Simulation summary

bare Cu(111), tetrakis(ethylmethylamido)hafnium adsorbed on a full inhibitor layer of acetylacetone (enol) (bound by Hacac → C5H7O2* + ½ H2; 2.7 per nm²), less one molecule per cell,, 1.48 nm² cell by rev-vdW-DF2//r²SCAN+rVV10 (remark: not checked against measurements) → energy change on adsorption of the intact molecule (negative if bound) -0.97 eV
Cu_4/1T-SnS$_{2}$ (monolayer), most stable structure located, not reacted with the substrate by r²SCAN+rVV10 (remark: this method missed its lab check; rests on an intact structure that is metastable against reacting with the surface; the flat form isn't level) → energy gain per atom on clustering of isolated adatoms (positive if clustering is favorable) -0.34 eV, excess energy per atom relative to the bulk metal 1.31 eV, average energy per atom needed to remove all atoms of the cluster from the surface to vacuum as free atoms 2.83 eV, ΔE of fission into supported clusters of size 2 and 2 -0.63 eV
first intermediate in the aqueous cleavage of the Si-O bond of SiF3-OSO2OH (a cluster model of SiO2 in sulfuric acid) by water, 3 further explicit waters, in pure water, associative path; at this point: adduct by B3LYP-D4/C-PCM → Si–O(leaving group) distance 1.660 Å
a free-standing (010) film of 6 cation layers cut from polar orthorhombic (Pca21) HfO2, polar axis c, with 2 × (O replaced by NH) on each face per 26 Å² cell by r²SCAN on r²SCAN+rVV10 geometries (remark: not checked against measurements; sensitive to the arrangement of H) → magnitude of the vacuum-level offset between the two faces 0.01 eV
gas-phase DEA pathway from ZnCl(OAc) to the fragment anion OAc⁻ and its neutral counterpart ZnCl by ωB97M-V//ωB97X-D3(BJ) (remark: not checked against measurements) → thermodynamic energy threshold E$_{thr}$ at 0 K 1.20 eV
amorphous Al$_{2}$O$_{3}$ surface with an OH density of 7.2 nm⁻², reaction O-H* + BuCN → O-(BuCN·H)* (BuCN = pentanenitrile), 1.11 nm² supercell by r²SCAN+rVV10 (remark: one patch of a glass that a learned potential made; the slab has a lower form) → interatomic distance across the newly formed H–N bond in the relaxed product 1.02 Å, interatomic distance across the newly formed C–O bond in the relaxed product 1.41 Å
(0001) surface of ruthenium carrying 4.0 F per nm² on the terrace, etch step *RuO2 + *F → RuO2F(g) (the Ru is an adatom, and takes F from the terrace), 1.01 nm² surface cell by RPBE//r²SCAN+rVV10 (remark: not checked against measurements; a lower path may exist; a structure isn't fully relaxed; the products lie above the transition state; the saddle covers only part of the step) → barrier height measured from the initial state of the reaction path 0.28 eV
amorphous In-Ga-Zn oxide (In:Ga:Zn = 1:4:1), Ga atom (bonded to 4 O; 3.77 Å from the defect) at an O vacancy holding one H (charge +1; as H on metal; the missing O was bonded to 3 Ga; nearest metals Ga at 1.8 Å, Ga at 2.3 Å, Ga at 2.8 Å, Ga at 3.0 Å and Ga at 3.1 Å) by r2SCAN (remark: not checked against measurements; a learned potential made the glass; without the cell's charged background, about 0.2 eV higher per unit of positive charge; with the core hole its sign may differ) → initial-state Ga 1s core-level shift (CLS) from the mean Ga binding energy in the defect-free film 0.13 eV, defect-induced initial-state shift in the Ga 1s binding energy of the same atom -0.08 eV
the gas-phase ion-pair formation e⁻ + BMe2(NSi2H6) → BMe(NSi2H6)⁺ + CH3⁻ + e⁻ by PBE0-D3(BJ)//ωB97X-D3(BJ) (remark: not checked against measurements) → thermodynamic energy threshold E$_{thr}$ at 0 K 9.81 eV
GaN, Cd$_\text{Ga}$, N↑ − N↓ equivalent to 1 μB at q = 0 and 0 μB at q = -1 by HISS (remark: such values missed their lab check) → luminescence band width at 0 K for capture of an electron by the defect with charge 0 0.43 eV
CF$_{3}$(ads) on clean Rh(111), non-dissociative adsorption, θ = 1.01 nm⁻² by vdW-DF2 → minimum C-Rh distance between adsorbate C and surface Rh 2.07 Å
gaseous SiMe⁺, singlet, cation of: methylsilicon by ωB97X-D3(BJ) → ZPE correction 0.921 eV, smallest harmonic wavenumber 466 cm^-1, maximum harmonic wavenumber ν̃_max 3084 cm^-1
layered hexagonal (held flat) Al0.67Sc0.33N with Zn on 18.8% of the cation sites and compensating vacancies on 6.25% of the N sites, stress-free, one quasi-random Al23Sc16Zn9N45 cell by PBEsol (remark: not checked against measurements) → ΔE vs. wurtzite (B4) 2.6 meV per formula unit
hexagonal Ti (space group P6$_{3}$/mmc, #194), Al substituting for Ti at an ⟨a⟩-type edge dislocation on the prismatic plane, 1/3⟨11-20⟩(1$\bar{1}$00) slip system, line direction ξ = [0001], 1 defect per 9.2 Å of line length by RPBE on PBEsol geometries (remark: the same calculation in r2SCAN missed its lab check in other metals) → binding energy to the dislocation (positive = attractive) 0.14 eV
the aqueous equilibrium [Ga(H2O)6]³⁺ + C2H2N3⁻ ⇌ [Ga(C2H3N3)(OH)(H2O)4]²⁺ + H2O, ligand, in any protonation state: 1,2,4-triazole by PBE0-D3(BJ)/SMD//B3LYP-D4 with 12 explicit outer waters (remark: the same calculation in ωB97M-V/SMD missed its lab check; the method's mean absolute error on like measurements is 2.2 log units) → common logarithm of the equilibrium binding constant at 25 °C 8.8
polar o-Hf$_{0.5}$Zr$_{0.5}$O$_{2}$ with 6.25% of the cations replaced by Ti, (001) layer under equibiaxial strain of -1%, one Hf$_{15}$Zr$_{15}$Ti$_{2}$O$_{64}$ special quasi-random cell, domain-wall-free switching through Pbcm with oxygen displaced across the cation layers by PBEsol (remark: not checked against measurements) → polarisation switching barrier 133.6 meV per formula unit, energy difference between the reversed and initial states at fixed dopant positions 0.2 meV per formula unit, spontaneous polarization P$_{s}$ (half the switched charge along c) 66.4 μC/cm²